Computed values

compound & space group & theory & cell volume per atom [Å3/atom] \\
\hline
NbOCl2F & Cmcm & r2SCAN+rVV10 & 21.9 \\